| crystal | space group | case | theory | remark | result |
|---|---|---|---|---|---|
| LaLu₃N₂Se₂F₂ | Cm | +0.5% equibiaxial strain in (010) | r2SCAN | - | unit-cell edge length a 13.32 angstrom; cell length b 3.796 angstrom; lattice constant c 9.600 angstrom; calculated density 7.744 g/cm³; mean nearest-neighbour (NN) spacing 2.378 angstrom; smallest first-neighbour distance of nitrogen 2.169 angstrom |
| CsSeO4 | P-1 | - | r2SCAN | - | CBM effective mass 1.69 m_e |
| Zr2CuB2 | Cmmm | on the lattice of Ti2CuB2 | PBEsol | - | intrinsic resistivity at 300 K 14.3 uOhm cm |
| Al4NP2Sb | P-4m2 | -1.6% biaxial strain in the (110) plane | r2SCAN | - | theoretical E_g^dir 0.595 eV |
| tungsten | Pm3̄n | +1% uniaxial strain parallel to [110] | PBEsol | - | near-Fermi-level density of states (DOS, window half-width ≈ 0.2 eV) 0.311 states/eV per atom; E_strain 1.576 meV/atom; uniaxial stress (tension positive) 3.163 GPa |
| NbAgCo₂Ni₂ intermetallic | Imm2 | - | LDA | doubtful | mixing energy relative to NbAgCo₄ and NbAgNi₄ in the F4̄3m structure 8.817 meV/atom |
| HfSnS4 | P3m1 | +3% uniaxial strain along [1-100] | HSE06+D3 | - | theoretical electronic band gap 1.99 eV |
| tungsten vanadium telluride (WVTe₄) | P6̄m2 | - | r²SCAN+rVV10 | - | average volume per atom 25.9 Å^3/atom |
| Pd₂PtSn intermetallic | P4/mmm | -4.5% equibiaxial strain in (001), other strain components zero | LAK | - | mean carrier speed at the Fermi energy 2.564 10⁵ m/s; E_strain 86.16 meV/atom; ⟨σ_∥⟩ (tension positive) -20.14 GPa |
| scandium oxide (Sc₄O) | Pm3̄m | - | PBEsol | doubtful | e-ph coupling constant 0.920; electron mean free path λ (300 K) 1.176 nm |
| TiSi4C5 | I-4 | - | PBEsol | without LO-TO splitting | highest Γ-point phonon frequency 809 cm-1 |
| L21 TaCo₂Al | - | -1.5% uniaxial strain parallel to [110] | HSE06 | without LO-TO splitting | highest Γ-point phonon frequency 332 cm-1 |